DFT results

compound & case & theory & remark & infrared band strength per cell for out-of-plane polarisation [km/mol] \\
\hline
low-cristobalite SiO$_{2}$(101) (single-silanol coverage: 4.9 nm⁻²) & band of the umbrella of CH3 bonded to Si (mixed with the rock of CH3 bonded to N; 2 modes per cell) at the reacting site after the step O-H* + SiMe2(NMe2)2 → O-SiMe2(NMe2)* + HNMe2, 1.6 nm² cell & rev-vdW-DF2 & not checked against measurements; the product may have lower forms & 15 \\
hydroxylated monoclinic HfO2(-111), with 2.3 terminal OH and 2.3 bridging OH per nm² & band of the bend of OH bonded to two Hf (mixed with the W-O stretch of O bonded to W; the highest in wavenumber of 4 such; one mode per cell) at the reacting site after the step O-H* + WF6 → O-WF5* + HF, 1.3 nm² cell & rev-vdW-DF2 & not checked against measurements; the product may have lower forms & 1.6 \\
Si(100)-2×1 saturated with one OH and one H per dimer (OH groups aligned on one side of the row) & band of the antisymmetric deformation of CH3 bonded to N (mixed with the antisymmetric deformation of CH3 bonded to C; the lower in wavenumber of 2 such; 3 modes per cell) at the reacting site after the step O-H* + Hf(NEtMe)4 → O-Hf(NEtMe)3* + HNEtMe, 1.2 nm² cell & PBEsol & not checked against measurements; the product may have lower forms & 7.2 \\
β-phase Si$_{3}$N$_{4}$ (0001) surface with areal densities of 6.0 NH$_{2}$/nm² and 6.0 NH/nm² & band of the antisymmetric Si-N stretch of NH bonded to two Si (mixed with the bend of NH bonded to two Si; one mode per cell) at the reacting site after the step N-H* + Hf(NMe2)4 → N-Hf(NMe2)3* + HNMe2, 1.5 nm² cell & PBEsol & not checked against measurements; the product may have lower forms & 4.8 \\
hydroxylated α-Al$_{2}$O$_{3}$(0001) surface with 15.3 bridging OH groups per nm² & band of the Al-O stretch of OH bonded to two Al (mixed with the motion of the slab's own bonds; one mode per cell) at the reacting site after the step O-H* + SiMe3Cl → O-SiMe3* + HCl, 1.4 nm² cell & rev-vdW-DF2 & not checked against measurements; the product may have lower forms; less sure, as it couples to atoms that were held & 3.1 \\
4H-SiC(0001):OH (1 OH per top Si) & band of the bend of OH bonded to Si (2 modes per cell) at the reacting site after the step O-H* + SiMe3(NMe2) → O-SiMe3* + HNMe2, 1.0 nm² cell & PBEsol & not checked against measurements; an idealized termination; the product may have lower forms & 49 \\
AlN(0001), with NH2 on three in four of the top Al atoms and NH3 on the rest & band of the antisymmetric N-H stretch of hydrogen-bonded NH3 bonded to Al (3 modes per cell), 1.0 nm² cell & rev-vdW-DF2 & not checked against measurements; the slab has an unscreened polarization field & 0.1 \\